HSE06 gives Th(SeO3)(SeO4) (P21/c) a calculated band gap of 6.0 eV.
r2SCAN+rVV10 predicts that Ta₂PdSe₄S₂ (C2/m, monoclinic) has an occupied S 3p band centre relative to EF of -3.61 eV.
r2SCAN+rVV10 predicts that Rb₃Dy₂TmS₆ (C2/m, monoclinic) has a formation enthalpy of -2.2 eV per atom.
r2SCAN predicts that Tl₂(PF₆)Cl (R3̄m, rhombohedral) has an E_hull of 29 meV per atom, a cohesive energy Ec of 3.78 eV per atom, a mass per unit volume of 5.24 g cm⁻³ and a formation energy per atom including spin-orbit coupling of -2.333 eV per atom.
r2SCAN shifted to the HSE06 gap gives Li₂AgBiCl₆ (R3, rhombohedral) an E_onset (direct absorption, α = 1/μm) of 4.60 eV, a calculated absorption onset energy minus bandgap of 0.38 eV, an E_onset (direct absorption, α = 10/μm) of 4.76 eV, a direct absorption coefficient at 589 nm of 0.00 per μm and a maximum theoretical PV efficiency for a 0.5-micrometer-thick absorber (direct absorption only) of 0.0 %.
r2SCAN predicts that BaCu₂S₂ (P3̄m1, trigonal) has an absolute value of the nuclear quadrupole coupling constant of copper of 8.77 MHz, a max. NQR freq. (Cu) of 4.38 MHz, a S-site Vzz of -1.24 ×10²¹ V/m², an asymmetry parameter η of the S EFG tensor of 0.00, an absolute value of the nuclear quadrupole coupling constant of sulfur of 2.08 MHz and a max. NQR freq. (S) of 1.04 MHz.
r2SCAN predicts that MgMn₄S₆ (P1̄, triclinic) has a Mn 3d orbital occupancy per atom of 5.3, an occupied Mn 3d band centre relative to EF of -3.25 eV, a S 3p orbital occupancy per atom of 5.0 and an occupied S 3p band centre relative to EF of -3.28 eV.
r2SCAN gives TiCo₆As₄ (P6̄m2, hexagonal) a density of states at the Fermi level of 0.41 per eV per atom.
r2SCAN gives SrSnO₃ (C222₁, orthorhombic) a formation enthalpy of -2.4 eV per atom.
r2SCAN gives Cs2Pb3 (C2/c) a mean atoms-in-molecules (AIM) basin volume for Cs of 44.6 Å³ and a mean atoms-in-molecules (AIM) basin volume for Pb of 47.3 Å³.
r2SCAN predicts that CaYPt (P-62m) has a magnetisation μ0M of 0.031 T and a spin polarization at the Fermi level of 7 %.
r2SCAN gives Sr₃Cu₄Zn₂ (C2/m, monoclinic) a cell volume per atom of 22 Å^3/atom.
r2SCAN+rVV10 predicts that Ca₂Au₂Sb (Immm, orthorhombic) has a cell volume per atom of 24 Å^3/atom.
r2SCAN predicts that BaSn₂ (Fd3̄m, cubic) has an interband ε2 at 3 eV of 12 and an interband ε2 at 5 eV of 5.5.
r2SCAN+U gives LaZn3Ti4O12 (Im-3) an avg. Bader charge (La) of 2.12 e, an avg. Bader charge (Zn) of 1.37 e, an avg. Bader charge (Ti) of 2.31 e and an avg. Bader charge (O) of -1.29 e.
r2SCAN predicts that ScHf₃Rh₁₂ (P4/mmm, tetragonal) has an elastic shear modulus of 115 GPa, an elastic modulus of 297 GPa, a lateral contraction ratio ν of 0.28, a mass per unit volume of 12.6 g cm⁻³, a modulus of hydrostatic compression of 230 GPa and a universal elastic anisotropy index of 0.56.
r2SCAN+rVV10 gives C₁₁H₁₂N₂S (P1̄, triclinic) a DOS effective mass md* of the conduction band of 7.4 m_0, a conduction band effective density of states Nc at 300 K of 5.1e+20 per cm³, a splitting between the lowest and second-lowest conduction bands of 0.01 eV, a valence-band hole effective mass of 5.5 m_0, a density of states effective mass of holes of 12 m_0 and an effective density of states for holes at T = 300 K of 1e+21 per cm³.
r2SCAN predicts that UZrRh6 (P4/mmm) has an interband ε2 at 3 eV of 30 and an interband ε2 at 5 eV of 14.
HSE06 predicts that Tl₂Zr₂SnSe₆ (C2/m, monoclinic) has a calculated band gap of 1.5 eV.
r2SCAN+rVV10 predicts that PdZr₂Te₄ (C2/m, monoclinic) has an interband ε2 at 3 eV of 10 and an interband ε2 at 5 eV of 8.0.
r2SCAN gives CuAgAl (C2/m, monoclinic) an avg. Bader charge (Cu) of -0.77 e, an avg. Bader charge (Ag) of -0.45 e and an avg. Bader charge (Al) of 1.22 e.
r2SCAN predicts that Mn6AlGe (P4/mmm) has an ε′(633 nm) of 1.6 and an imaginary part of the dielectric function at 633 nm of 22.
r2SCAN predicts that Mg₂Rh₁₂B₇ (P6̄, hexagonal) has a distance between the nearest rhodium and boron atoms of 2.05 Å and a distance between the nearest magnesium and rhodium atoms of 2.70 Å.
r2SCAN+U+rVV10 shifted to the HSE06 gap predicts that CoTeO₄ (P2/m, monoclinic) has a calculated absorption onset energy minus bandgap of 0.79 eV, an E_onset (direct absorption, α = 10/μm) of 4.34 eV, a direct absorption coefficient at 589 nm of 0.00 per μm and a maximum theoretical PV efficiency for a 0.5-micrometer-thick absorber (direct absorption only) of 5.1 %.